Simulation summary

At the r2SCAN + Landauer transport level, C solute at the fcc Cu Σ3 (112)[1-10] STGB (interstitial impurity, 3.19 impurity atoms per nm²) (remark: this method missed its lab check on pure metals' clean boundaries; may not be converged) shows a solute contribution to the specific grain boundary resistance of 0.291 fΩ m², a Sharvin-corrected specific resistance of 0.396 fΩ m², an average probability of electron reflection of 30.8 % and a Landauer conductance per unit cross-sectional area of 0.7794 ×10¹⁵ S/m².
According to r2SCAN + Landauer transport, C at the Σ7 (321)[-111] symmetric tilt grain boundary in bcc W (interstitial, 1.06 solute atoms per nm²) (remark: this method missed its lab check on pure metals' clean boundaries; may not be converged) has a solute contribution to the specific grain boundary resistance of 0 fΩ m², a Sharvin-corrected specific resistance of 1.18 fΩ m², an average probability of electron reflection of 49.5 % and a Landauer conductance per unit cross-sectional area of 0.4203 ×10¹⁵ S/m².
According to LAK + Landauer transport, interstitial F at the Σ7 (321)[-111] symmetric tilt grain boundary in CsCl-type RuAl (3.0 solute atoms/nm²) (remark: the same calculation in r2SCAN missed its lab check on pure metals' clean boundaries; may not be converged) has a solute contribution to the specific grain boundary resistance of 0.16 fΩ m², a Sharvin-corrected specific resistance of 1.33 fΩ m², an average probability of electron reflection of 64.5 % and a Landauer conductance per unit cross-sectional area of 0.4835 ×10¹⁵ S/m².
At the r2SCAN + Landauer transport level, Cu substituting for Al at the (211) twin boundary in θ-CuAl2 (2.71 solute atoms/nm²) (remark: this method missed its lab check on pure metals' clean boundaries; may include another fault beside the boundary; may not be converged) shows a solute contribution to the specific grain boundary resistance of 0.178 fΩ m², a Sharvin-corrected specific resistance of 1.09 fΩ m², an average probability of electron reflection of 51.0 % and a Landauer conductance per unit cross-sectional area of 0.4667 ×10¹⁵ S/m².
According to LAK + Landauer transport, O at the Σ13 (431) symmetric tilt boundary with a [-111] tilt axis in bcc molybdenum (interstitial impurity, 0.99 impurity atoms per nm²) (remark: the same calculation in r2SCAN missed its lab check on pure metals' clean boundaries; may not be converged) has a solute contribution to the specific grain boundary resistance of 0.009 fΩ m², a Sharvin-corrected specific resistance of 0.871 fΩ m², an average probability of electron reflection of 49.8 % and a Landauer conductance per unit cross-sectional area of 0.5719 ×10¹⁵ S/m².
At the PBEsol + Landauer transport level, Ti at the symmetric Σ11 (113)[1-10] tilt GB in face-centered cubic Al (sitting substitutionally on Al positions, solute excess counted as 7.56 solute atoms per nm²) (remark: the same calculation in r2SCAN missed its lab check on pure metals' clean boundaries; may not be converged) shows a solute contribution to the specific grain boundary resistance of 0.959 fΩ m², a Sharvin-corrected specific resistance of 1.25 fΩ m², an average probability of electron reflection of 65.4 % and a Landauer conductance per unit cross-sectional area of 0.5239 ×10¹⁵ S/m².
At the PBEsol + Landauer transport level, an O atom in an interstitial site of the asymmetric 22° (10 -9 -1 7)/(5 -11 6 7) GB in hcp Ru (site ranked 114 of 136 by stability with a machine-learned interatomic potential (1 = most stable), 0.84 solute atoms/nm²) (remark: the same calculation in r2SCAN missed its lab check on pure metals' clean boundaries) shows a solute contribution to the specific grain boundary resistance of 0.070 fΩ m², a Sharvin-corrected specific resistance of 0.738 fΩ m², a mean reflection coefficient for electrons arriving from the (10 -9 -1 7) grain of 53.3 %, a mean reflection coefficient for electrons arriving from the (5 -11 6 7) grain of 54.4 % and a Landauer conductance per unit cross-sectional area of 0.7296 ×10¹⁵ S/m².
At the r2SCAN + Landauer transport level, interstitial O at the Σ17 (1 -5 5)/(-7 -1 1) asymmetric grain boundary (61.9°) in fluorite CoSi2 (site ranked 41 of 77 by stability with a machine-learned interatomic potential (1 = most stable), 0.99 solute atoms/nm²) (remark: this method missed its lab check on pure metals' clean boundaries; may depend on the cell's size; may not be converged) shows a solute contribution to the specific grain boundary resistance of 0.36 fΩ m², a Sharvin-corrected specific resistance of 3.33 fΩ m², a mean reflection coefficient for electrons arriving from the (1 -5 5) grain of 72.8 %, a mean reflection coefficient for electrons arriving from the (-7 -1 1) grain of 72.5 % and a Landauer conductance per unit cross-sectional area of 0.2181 ×10¹⁵ S/m².
According to PBEsol + Landauer transport, interstitial B at the Σ3 (111)[1-10] symmetric tilt grain boundary in CsCl-type NiAl (1.76 solute atoms per nm²) (remark: the same calculation in r2SCAN missed its lab check on pure metals' clean boundaries; may not be converged) has a solute contribution to the specific grain boundary resistance of 0.013 fΩ m², a Sharvin-corrected specific resistance of 0.692 fΩ m², an average probability of electron reflection of 42.9 % and a Landauer conductance per unit cross-sectional area of 0.6196 ×10¹⁵ S/m².
At the r2SCAN + Landauer transport level, Mo occupying Ti sites at the (011) twin plane in C54 TiSi2 (areal solute density 3.53 atoms/nm², lattice parameters ordered a < b < c) (remark: this method missed its lab check on pure metals' clean boundaries; the solute hardly binds there; the solute's site lies off the boundary plane; may not be converged) shows a solute contribution to the specific grain boundary resistance of 0.625 fΩ m², a Sharvin-corrected specific resistance of 1.45 fΩ m², an average probability of electron reflection of 47.0 % and a Landauer conductance per unit cross-sectional area of 0.3239 ×10¹⁵ S/m².
At the PBEsol + Landauer transport level, F at the symmetric Σ11 (113)[1-10] tilt GB in face-centered cubic Rh (sitting substitutionally on Rh positions, solute excess counted as 2.78 solute atoms per nm²) (remark: the same calculation in r2SCAN missed its lab check on pure metals' clean boundaries) shows a solute contribution to the specific grain boundary resistance of 0.133 fΩ m², a Sharvin-corrected specific resistance of 0.334 fΩ m², an average probability of electron reflection of 43.9 % and a Landauer conductance per unit cross-sectional area of 1.315 ×10¹⁵ S/m².
At the r2SCAN + Landauer transport level, W on the Ni site at the (110) twin boundary in MnP-type NiSi (1.47 solute atoms/nm²) (remark: this method missed its lab check on pure metals' clean boundaries; may not be converged) shows a solute contribution to the specific grain boundary resistance of 0.4 fΩ m², a Sharvin-corrected specific resistance of 1.57 fΩ m², an average probability of electron reflection of 48.8 % and a Landauer conductance per unit cross-sectional area of 0.3099 ×10¹⁵ S/m².
According to LAK + Landauer transport, B substituting for Si at the (112)[1-10] symmetric tilt grain boundary in C11b MoSi2 (1.22 solute atoms per nm²) (remark: the same calculation in r2SCAN missed its lab check on pure metals' clean boundaries; may not be converged; sensitive to the cell, as the crystal has few channels) has a solute contribution to the specific grain boundary resistance of 7.6 fΩ m², a Sharvin-corrected specific resistance of 24.0 fΩ m², an average probability of electron reflection of 73.6 % and a Landauer conductance per unit cross-sectional area of 0.03071 ×10¹⁵ S/m².
According to PBEsol + Landauer transport, carbon at the Σ5 [001](310) symmetrical tilt grain boundary in fcc iridium (interstitial impurity, 4.28 impurity atoms per nm²) (remark: the same calculation in r2SCAN missed its lab check on pure metals' clean boundaries; the functionals differ widely on the added resistance; may not be converged) has a solute contribution to the specific grain boundary resistance of 0.039 fΩ m², a Sharvin-corrected specific resistance of 0.823 fΩ m², an average probability of electron reflection of 62.8 % and a Landauer conductance per unit cross-sectional area of 0.7640 ×10¹⁵ S/m².